Calculated properties

When tetragonal BaAs2F12 in P-4m2 is calculated with DD-r2SCANH with spin-orbit coupling, the excess of the least direct gap over the band gap by DD-r2SCANH is 0.00 eV.

We ran DD-r2SCANH with spin-orbit coupling on monoclinic BiO2 in C2/c and found that its excess of the least direct gap over the band gap by DD-r2SCANH is 0.08 eV.

When monoclinic PTeO3F3 in Cc is calculated with DD-r2SCANH with spin-orbit coupling, the excess of the least direct gap over the band gap by DD-r2SCANH is 0.14 eV.

We ran DD-r2SCANH on wurtzite LiF and found that its excess of the least direct gap over the band gap by DD-r2SCANH is 0.00 eV.

We ran DD-r2SCANH with spin-orbit coupling on cubic LaNaFr2Cl6 in Fm-3m and found that its excess of the least direct gap over the band gap by DD-r2SCANH is 0.00 eV.

We ran DD-r2SCANH with spin-orbit coupling on monoclinic ordered Hf0.5Ti0.5NCl in P2/c and found that its excess of the least direct gap over the band gap by DD-r2SCANH is 0.00 eV.

When rhombohedral TlNa4F5 in R-3m is calculated with DD-r2SCANH with spin-orbit coupling, the excess of the least direct gap over the band gap by DD-r2SCANH is 0.46 eV.

We ran DD-r2SCANH with spin-orbit coupling on cubic Rb2GeF6 in Fm-3m and found that its excess of the least direct gap over the band gap by DD-r2SCANH is 0.00 eV.